Computed values

YAu4Sn (P6/mmm) was studied in r2SCAN, where its electric field gradient V_zz at Au equals 17.9 ×10²¹ V/m², its gold electric field gradient (EFG) asymmetry parameter equals 0.00, its magnitude of C_Q(Au) equals 237 MHz and its position of the highest-frequency peak in the gold NQR spectrum equals 118 MHz.
Within r2SCAN, ZrPdAu (I4mm) is found to have an electric field gradient V_zz at Au of -15.6 ×10²¹ V/m², a gold electric field gradient (EFG) asymmetry parameter of 0.00, a magnitude of C_Q(Au) of 206 MHz and a position of the highest-frequency peak in the gold NQR spectrum of 103 MHz.
Ti3Pt2Zn (Pmma) was studied in r2SCAN, where its electric field gradient V_zz at Pt equals -13.2 ×10²¹ V/m² and its platinum electric field gradient (EFG) asymmetry parameter equals 0.27.
Ba8PdAgAu2 (P2/m) was studied in r2SCAN, where its electric field gradient V_zz at Au equals 5.23 ×10²¹ V/m², its gold electric field gradient (EFG) asymmetry parameter equals 0.70, its magnitude of C_Q(Au) equals 69.1 MHz and its position of the highest-frequency peak in the gold NQR spectrum equals 37.2 MHz.